DFT results

cubic calcium difluoride, complex formed by F-site O and Ca-site Na, defect charge of +2 by r²SCAN (remark: HSE06 may give another structure) -> Bader charge of Ca (one atom 3.5 Å from the defect's centre) 1.69 e, Bader charge of F (mean over 2 atoms 3.6 Å from the defect's centre) -0.85 e, Bader charge of Ca (one atom 4.0 Å from the defect's centre) 1.68 e, Bader charge of F (mean over 2 atoms 4.0 Å from the defect's centre) -0.84 e, Bader charge of F (one atom 4.1 Å from the defect's centre) -0.84 e
an extra Ca atom in hydrogenated amorphous silicon carbonitride (SiCN:H) with 21% H, charge +2, mean over cells' lowest sites by r²SCAN (remark: the glass is a bond-switching model; the guest binds to a flaw of the glass in some cells) -> Bader charge of Ca 1.60 e, net spin moment 0.0 μB
one Ca atom on free-standing pristine monolayer GaS, where it lands by r²SCAN+rVV10 -> Bader charge of Ca 1.52 e, Hirshfeld moment of Ca 0.00 μB, net spin moment 0.0 μB, shortest Ca-S distance 2.58 Å